Calculated properties

The etch step (*Si)2SiBr2 → the surface without it + SiBr2(g) (SiBr2 leaving; once the site has reacted with 1 HBr) on Si(100)-(2×1):H with one H per dimer atom (cell area 1.18 nm²) was studied in rev-vdW-DF2//r2SCAN+rVV10 (remark: r2SCAN+rVV10 missed its lab check on barriers; a lower path may exist; the products lie above the transition state; the saddle covers only part of the step), where its activation barrier equals 2.19 eV and its overall barrier (largest rise from any state to a later one, desorption included) equals 2.97 eV.
The etch step (*Ge)3GeF + MeOH(g) → (*Ge)3Ge(OCH3) + HF(g) (MeOH replacing F) on Ge(111) with one F on each top Ge atom (1.25 nm² supercell) was studied in RPBE//r2SCAN+rVV10 (remark: r2SCAN+rVV10 missed its lab check on barriers), where its activation barrier (from the adsorbed state) equals 0.47 eV, its transition-state energy (relative to the separated reactants) equals 0.57 eV, its reverse barrier (from the adsorbed products) equals 0.30 eV and its overall barrier (largest rise from any state to a later one, desorption included) equals 0.57 eV.
Within HSE06-D3(BJ)//r2SCAN+rVV10 with a CCSD(T) cluster correction, the etch step (*N)2(*NH)SiH + HF(g) + H2O(g) → (*N)2SiHF···*NH2 + H2O(g) (HF adding across the Si-N back bond (to *NH), with H2O as the proton's relay) on β-Si3N4(0001) (NH2: 6.0 nm⁻², NH: 6.0 nm⁻²) (cell area 1.50 nm²) (remark: r2SCAN+rVV10 missed its lab check on barriers) is found to have an activation barrier (from the adsorbed state) of 1.37 eV and an overall barrier (largest rise from any state to a later one, desorption included) of 1.37 eV.
Within rev-vdW-DF2//r2SCAN+rVV10, the etch step Cl2(g) → 2 Cl (each on 1 Si) (Cl2 breaking its Cl-Cl bond) on bare (11-20) face of 4H-SiC (1.07 nm² supercell) (remark: not checked against measurements; a spin crossing wasn't calculated; the path was followed in a higher electronic state; the saddle may be that of another motion) is found to have an activation barrier (from the adsorbed state) of 0.00 eV and a transition-state energy (relative to the separated reactants) of -0.71 eV.
The reaction O-Ti(C5H5)(NMe2)2* + O3 → O-Ti(NMe2)2(C5H5O3)* (oxidant's insertion; following O-H* + TiCp(NMe2)3 → O-Ti(C5H5)(NMe2)2* + HNMe2; the grafted Ti is bonded to one O of the surface) on α-cristobalite SiO2(101) with 4.9 single silanols per nm² (1.63 nm² cell) was studied in rev-vdW-DF2//r2SCAN+rVV10 (remark: not checked against measurements; a higher saddle may lie on the way; an electron probably moves on adsorption; one determinant describes ozone poorly; the surface has already gained unpaired spins), where its activation barrier (from the adsorbed state) equals 0.68 eV.
Within rev-vdW-DF2//r2SCAN+rVV10, the reaction Pt(MeCp)Me3 → Pt(MeCp)Me2* + Me* (dissociative adsorption) on uncovered Co(0001) surface (0.84 nm² supercell) (remark: r2SCAN+rVV10 missed its lab check on barriers) is found to have an activation barrier (from the adsorbed state) of 0.40 eV, a transition-state energy (relative to the separated reactants) of -0.34 eV, a reverse barrier of 1.35 eV and an overall barrier (largest rise from any state to a later one) of 0.40 eV.
The reaction GeH4(g) → GeH3* + H* (dissociative adsorption; GeH3 goes to the N atom and H to the Al atom) at two bonded surface atoms (bare Al and bare N) on bare AlN(10-10) surface (1.23 nm² supercell) was studied in rev-vdW-DF2//r2SCAN+rVV10 (remark: r2SCAN+rVV10 missed its lab check on barriers), where its activation barrier (from the adsorbed state) equals 0.32 eV, its transition-state energy (relative to the separated reactants) equals -0.17 eV and its reverse barrier equals 1.71 eV.
Within r2SCAN+rVV10, the etch step *SH + *SH → *S + H2S(g) (H2S forming from SH and a neighbouring SH; once the site has reacted with 2 HCl) on bare ZnS(110) (zinc-blende phase) (1.22 nm² supercell) (remark: not checked against measurements; a higher saddle may lie on the way; a spin crossing wasn't calculated; the initial surface may have a lower form; the path doesn't form the gaseous product; the saddle covers only a later part of the step) is found to have an activation barrier of 1.40 eV.
The reaction O-H* + Si2Cl6 → O-Si(SiCl3)Cl2* + HCl (first ligand exchange; SiCl3 = trichlorosilyl) on Si0.5Ge0.5(100):OH,H with OH bonded to each dimer Si and H to each dimer Ge, on alternate sides of the row (1.22 nm² supercell) was studied in r2SCAN+rVV10 (remark: this method missed its lab check on barriers; one random arrangement of the alloy), where its activation barrier (from the adsorbed state) equals 0.61 eV, its transition-state energy (relative to the separated reactants) equals 0.04 eV, its reverse barrier (from the adsorbed products) equals 0.92 eV and its overall barrier (largest rise from any state to a later one, desorption included) equals 0.61 eV.
Within ωB97M-V//r2SCAN+rVV10, the reaction AlMe3 → AlMe2* + Me* (dissociative adsorption) on adsorbate-free GaAs(110) (1.35 nm² supercell) (remark: r2SCAN+rVV10 missed its lab check on barriers) is found to have an activation barrier (from the adsorbed state) of 0.20 eV, a transition-state energy (relative to the separated reactants) of -1.03 eV and a reverse barrier of 0.38 eV.
The reaction N2H4(g) + C2H5* → N2H3* + C2H6(g) (exchange with a surface group; the molecule's H atom bonds to the surface group's C atom, and the rest of the molecule stays on the surface) at a surface Ga atom on H-precovered GaN(0001), reaction site excepted (fractional H surface coverage 0.75, Ga-H at a neighbouring site, slab supercell with 1.05 nm² surface area per side) was studied in rev-vdW-DF2//r2SCAN+rVV10 (remark: not checked against measurements; the barrier may be largely the molecule's release from another site), where its activation barrier (from the adsorbed state) equals 1.42 eV, its transition-state energy (relative to the separated reactants) equals -0.31 eV and its reverse barrier (from the adsorbed products) equals 0.33 eV.
The ligand transfer F* + AlCl(CH3)2 → CH3* + AlFCl(CH3), which hands CH3 to a top Zr atom (originally bonded to 6 F; already with 1 CH3 in place of as many F) on beta-ZrF4 (100) (1.54 nm² supercell) was studied in rev-vdW-DF2//r2SCAN+rVV10 (remark: r2SCAN+rVV10 missed its lab check on barriers; a barrierless path may exist; a higher saddle may lie on the way; a lower path may exist; the barrier may be largely the molecule's release from another site), where its activation barrier (from the adsorbed state) equals 1.12 eV, its transition-state energy (relative to the separated reactants) equals -0.27 eV and its reverse barrier (from the adsorbed products) equals 0.17 eV.
Within HSE06-D3(BJ)//r2SCAN+rVV10, the etch step *ZrF4 + HCl(g) → *ZrF4-Cl + H (on 1 O), where Cl is shared with Zr (HCl splitting its H-Cl bond) on monoclinic ZrO2(-111) fluorinated to 18.0 F nm⁻² (r(Zr–O) 1.97, 1.99 and 2.24 Å, r(Zr–F) 2.02, 2.07, 2.16 and 2.36 Å in the initial state, 1.33 nm² cell) (remark: not checked against measurements; a lower path may exist; the saddle may be that of another motion; the surface is metastable, as it has a lower form) is found to have an activation barrier (from the adsorbed state) of 1.49 eV, a transition-state energy (relative to the separated reactants) of 1.04 eV and an overall barrier (largest rise from any state to a later one) of 1.50 eV.
Within RPBE//r2SCAN+rVV10, the reaction O-H* + ZrCl4 → O-ZrCl3* + HCl (first ligand exchange) on hydroxylated C-type (bixbyite) In2O3(111) with 3.4 bridging OH per nm² (cell area 1.78 nm²) (remark: r2SCAN+rVV10 missed its lab check on barriers; no saddle was found) is found to have an activation barrier (from the adsorbed state) of 1.60 eV.